Computed values

According to transition-state theory with Eckart tunneling on ωB97M-V//ωB97X-D3(BJ), the gas-phase addition reaction of MoOCl4 with HI giving Mo(OH)Cl4I (remark: not checked against measurements; may be far slower at low pressure) has a log10 of the per-collision reaction probability at 100 °C in the high-pressure limit of -21.0, a log10 of the per-collision reaction probability at 200 °C in the high-pressure limit of -17.5, a log10 of the per-collision reaction probability at 300 °C in the high-pressure limit of -15.2 and a log10 of the per-collision reaction probability at 400 °C in the high-pressure limit of -13.5.
According to transition-state theory on rev-vdW-DF2//r2SCAN+rVV10, the reaction HfCp(NMe2)3 → C11H22HfN3* + H* (by C-H scission; HfCp(NMe2)3 = (cyclopentadienyl)tris(dimethylamido)hafnium) at a full inhibitor layer of CF3COOH (bound by CF3COOH → C2O2F3* + ½ H2; 6.3 per nm²) on clean ruthenium (0001) surface (1.57 nm² cell, gas at 10 Pa) (remark: not checked against measurements; from a constrained structure, not a true saddle; the inhibitors move aside, over an unknown barrier; with estimated vibrations) has a lg of the reactive collision probability at the surface at 250 °C of -56.8.
At the transition-state theory with Eckart tunneling on ωB97M-V//ωB97X-D3(BJ) level, the gas-phase reaction Hf(CH3)2Cp2 + Si(OH)(OSiH3)3 → Hf(OSi(OSiH3)3)(CH3)Cp2 + CH4 (second reactant: a molecular model of a lone silanol; surface modeled: silica) (remark: not checked against measurements; overstated, as the saddle lies below the reactants) shows a log10 of the per-collision reaction probability at 100 °C in the high-pressure limit of -9.3, a log10 of the per-collision reaction probability at 200 °C in the high-pressure limit of -9.2, a log10 of the per-collision reaction probability at 300 °C in the high-pressure limit of -9.1 and a log10 of the per-collision reaction probability at 400 °C in the high-pressure limit of -9.1.
At the transition-state theory on r2SCAN+rVV10 level, the reaction O-H* + RuCp2 → O-Ru(C5H5)* + CpH (RuCp2 = bis(cyclopentadienyl)ruthenium) on amorphous SiO2 with 4.1 OH per 100 Å² of surface (1.45 nm² cell, gas at 10 Pa) (remark: this method missed its lab check on sticking probabilities; one patch of a glass that a learned potential made; the reference surface relaxed to a lower form; the slab has a lower form) shows a lg of the reactive collision probability at the surface at 250 °C of -14.6.
According to transition-state theory on HSE06-D3(BJ)//r2SCAN+rVV10, the reaction OH* + BuSH → SBu* + H2O (BuSH = butanethiol) on hydroxylated monoclinic ZrO2(-111), with 4.5 bridging OH per nm² (1.33 nm² cell, gas at 10 Pa) (remark: r2SCAN+rVV10 missed its lab check on sticking probabilities; no saddle was found) has a lg of the reactive collision probability at the surface at 250 °C of 0.0.
At the transition-state theory with Eckart tunneling on ωB97M-V//ωB97X-D3(BJ) level, the gas-phase conversion of SiH3N(CH3)2 to SiH3Cl via protonolysis by HCl with release of HN(CH3)2 (remark: this method missed its lab check on rates; overstated, as the saddle lies below the reactants) shows a log10 of the per-collision reaction probability at 100 °C in the high-pressure limit of -1.9, a log10 of the per-collision reaction probability at 200 °C in the high-pressure limit of -2.5, a log10 of the per-collision reaction probability at 300 °C in the high-pressure limit of -2.9 and a log10 of the per-collision reaction probability at 400 °C in the high-pressure limit of -3.2.
According to transition-state theory with Eckart tunneling on ωB97M-V//ωB97X-D3(BJ), the gas-phase abstraction TiCpCl3 + CH3 → TiCpCl2 + CH3Cl (remark: not checked against measurements) has a log10 of the per-collision reaction probability at 100 °C in the high-pressure limit of -10.5, a log10 of the per-collision reaction probability at 200 °C in the high-pressure limit of -9.3, a log10 of the per-collision reaction probability at 300 °C in the high-pressure limit of -8.4 and a log10 of the per-collision reaction probability at 400 °C in the high-pressure limit of -7.8.
According to transition-state theory with Eckart tunneling on ωB97M-V//ωB97X-D3(BJ), the gas-phase silylation Ru(C2H5)Cp(CO)2 + SiH4 → Ru(SiH3)Cp(CO)2 + C2H6 (remark: not checked against measurements; part of the path wasn't followed, so the barrier may be higher) has a log10 of the per-collision reaction probability at 100 °C in the high-pressure limit of -26.3, a log10 of the per-collision reaction probability at 200 °C in the high-pressure limit of -21.6, a log10 of the per-collision reaction probability at 300 °C in the high-pressure limit of -18.4 and a log10 of the per-collision reaction probability at 400 °C in the high-pressure limit of -16.2.
According to transition-state theory with Eckart tunneling on ωB97M-V//ωB97X-D3(BJ), the homogeneous gas reaction BBr3 + SiH3 → BBr2 + SiH3Br (abstraction route) has a log10 of the per-collision reaction probability at 100 °C in the high-pressure limit of -8.7, a log10 of the per-collision reaction probability at 200 °C in the high-pressure limit of -7.8, a log10 of the per-collision reaction probability at 300 °C in the high-pressure limit of -7.2 and a log10 of the per-collision reaction probability at 400 °C in the high-pressure limit of -6.7.
According to transition-state theory on r2SCAN+rVV10, the reaction [C3H4F3S]* + MoCl5 → Cl* + [C3H4F3S]MoCl4 at a full inhibitor layer of CF3C2H4SH (bound by CF3C2H4SH + OH* → C3H4SF3* + H2O; 2.7 per nm²) on amorphous Al2O3 with 7.2 OH per 100 Å² of surface (1.11 nm² cell, gas at 10 Pa) (remark: not checked against measurements; no saddle was found; one patch of a glass that a learned potential made; the products lie above the transition state; the slab has a lower form; with estimated vibrations) has a lg of the reactive collision probability at the surface at 400 °C of 0.0.
According to transition-state theory on ωB97M-V//r2SCAN+rVV10, the reaction O-H* + Hf(OtBu)4 → O-Hf(OtBu)3* + tBuOH (Hf(OtBu)4 = tetrakis(tert-butoxo)hafnium) on amorphous TiO2 with 4.1 OH per 100 Å² of surface (1.46 nm² cell, gas at 10 Pa) (remark: r2SCAN+rVV10 missed its lab check on sticking probabilities; an upper limit; no saddle was found; one patch of a glass that a learned potential made; the path is probably at a poor site) has a lg of the reactive collision probability at the surface at 250 °C of 0.0.
According to transition-state theory on r2SCAN+rVV10, the reaction HfCpCl3 → Hf(C5H5)Cl2* + Cl* (HfCpCl3 = trichloro(cyclopentadienyl)hafnium) on bare C54-phase TiSi2(001) (1.57 nm² cell, gas at 10 Pa) (remark: this method missed its lab check on sticking probabilities; an upper limit; no saddle was found; the slab has a lower form) has a lg of the reactive collision probability at the surface at 250 °C of 0.0.
At the transition-state theory with Eckart tunneling on ωB97M-V//ωB97X-D3(BJ) level, the exchange reaction TiI4(g) + TiCl4(g) → TiClI3(g) + TiCl3I(g) (remark: not checked against measurements) shows a log10 of the per-collision reaction probability at 100 °C in the high-pressure limit of -7.8, a log10 of the per-collision reaction probability at 200 °C in the high-pressure limit of -7.4, a log10 of the per-collision reaction probability at 300 °C in the high-pressure limit of -7.0 and a log10 of the per-collision reaction probability at 400 °C in the high-pressure limit of -6.8.
According to transition-state theory on optB88-vdW//r2SCAN+rVV10, the reaction HfCp2Cl2 → Hf(C5H5)2Cl* + Cl* (HfCp2Cl2 = dichlorobis(cyclopentadienyl)hafnium) on bare Mo(110) (1.12 nm² cell, gas at 10 Pa) (remark: r2SCAN+rVV10 missed its lab check on sticking probabilities; an upper limit; no saddle was found; with estimated vibrations) has a lg of the reactive collision probability at the surface at 250 °C of 0.0.
At the transition-state theory with Eckart tunneling on ωB97M-V//ωB97X-D3(BJ) level, the gas-phase abstraction ZrCl4 + SiH3 → ZrCl3 + SiH3Cl (remark: not checked against measurements) shows a log10 of the per-collision reaction probability at 100 °C in the high-pressure limit of -5.4, a log10 of the per-collision reaction probability at 200 °C in the high-pressure limit of -4.9, a log10 of the per-collision reaction probability at 300 °C in the high-pressure limit of -4.6 and a log10 of the per-collision reaction probability at 400 °C in the high-pressure limit of -4.4.
According to transition-state theory on HSE06-D3(BJ)//r2SCAN+rVV10, the reaction O-H* + Hf(NEtMe)4 → O-Hf(NEtMe)3* + HNEtMe (Hf(NEtMe)4 = tetrakis(ethylmethylamido)hafnium) on amorphous Ta2O5 with 4.7 OH per 100 Å² of surface (1.27 nm² cell, gas at 10 Pa) (remark: r2SCAN+rVV10 missed its lab check on sticking probabilities; an upper limit; no saddle was found; one patch of a glass that a learned potential made; the slab has a lower form) has a lg of the reactive collision probability at the surface at 250 °C of 0.0.